An N atom (bonded to 2 Si and 2 Ni of the surface) of reacted NO (split into N (on Ni and Si) and O (on Si)) on bare NiSi(010), in the setting Pnma, whose b is the shortest axis (coverage 0.89 per nm²) was studied in RPBE ΔSCF on r2SCAN+rVV10 geometries (remark: its lab check passed, but had no case like this; the thin slab distorts; the surface is metastable, as it has a lower form; other products may be lower), where its nitrogen 1s electron binding energy below the Fermi level after calibration against a single experimental peak equals 396.63 eV.

Within harmonic transition-state theory on RPBE//rev-vdW-DF2, the elementary step Al(CH3)3* + RuCl4* → Al(CH3)3Cl* + RuCl3* on Al-terminated RuAl(100) (remark: close to its periodic image, so may depend on the cell's size; further bonds break past the saddle) is found to have a log10 of the forward rate constant in site⁻¹ s⁻¹ at 200 °C and unit coverages of 1.5, a log10 of the forward rate constant in site⁻¹ s⁻¹ at 300 °C and unit coverages of 3.4 and a log10 of the forward rate constant in site⁻¹ s⁻¹ at 400 °C and unit coverages of 4.7.

H2O2 adsorbed on Mo(110), with half a layer of O in threefold hollows (2×1) (coverage 0.89 per nm², intact) was studied in r2SCAN+rVV10 (remark: at best metastable, as a reacted form is lower in r2SCAN+rVV10), where its net charge of the adsorbed species by Bader partitioning equals 0.03 e and its adsorption-induced work function change equals -0.55 eV.

Fe(Si) in β-trisilicon tetranitride (charge 0, spin 2, about Cs symmetry, nucleus: Si with 4 N at 1.73 Å, 3.05 Å from the atom with the most spin) was studied in HSE06 hybrid DFT (remark: the ground state is unsure), where its Voronoi spin population of the atom equals 0.012 electrons, its site-projected net spin of s character (PAW sphere) equals 0.002 electrons, its integrated p spin density inside the atomic PAW sphere equals 0.004 electrons and its integrated d spin density inside the atomic PAW sphere equals 0.003 electrons.

adsorbed O3 on the Si0.5Ge0.5(100)-2×1 surface with singly Cl-terminated dimers (one Cl per dimer atom) (coverage 0.82 per nm², reacted: split into 2 × O (on Si) and O (on Ge and Si), 2 O-O bonds opened) was studied in rev-vdW-DF2//r2SCAN+rVV10 (remark: not checked against measurements; one random arrangement of the alloy; other products may be lower), where its reactive adsorption energy from the gas (negative if exothermic) equals -11.31 eV.

Within r2SCAN + SOC, LiYGa4 [P-6m2, No. 187] (r²SCAN geometry) is found to have a resistivity–mean free path product for transport along a, constant-λ approximation of 86.7 ×10⁻¹⁶ Ω m², a (ρ₀λ)_c, constant mean free path of 113 ×10⁻¹⁶ Ω m² and a ρ×λ figure of merit (constant mean free path, from the isotropic average of the conductivity tensor) of 94.1 ×10⁻¹⁶ Ω m².

monoclinic (P21/c) Hf0.5Zr0.5O2 with Ti on 12.5% of the cation sites (clamped to the polar phase's (001) plane at 0% biaxial strain, in its own lowest orientation, one quasi-random Hf14Zr14Ti4O64 cell) was studied in r2SCAN meta-GGA (remark: not checked against measurements), where its shortest cell edge in the pseudocubic setting equals 5.009 Å, its second-longest pseudocubic lattice parameter equals 5.248 Å and its maximum pseudocubic lattice parameter equals 5.266 Å.

amorphous indium gallium oxide (3:1 In:Ga) with one O replaced by N (fourfold O site in the pristine host, with Ga at 2.01 Å and In at 2.07, 2.08 and 2.28 Å) was studied in r2SCAN meta-GGA (remark: a learned potential made the glass; not checked against measurements, and a related check on crystals missed; a single hole may be bound too weakly; one site in one model), where its (0/1+) defect level below the bottom of the conduction band equals 0.20 eV, its (1-/0) defect level below the bottom of the conduction band equals 0.66 eV, its (0/1+) defect level above the top of the valence band equals 1.05 eV and its (1-/0) defect level above the top of the valence band equals 0.58 eV.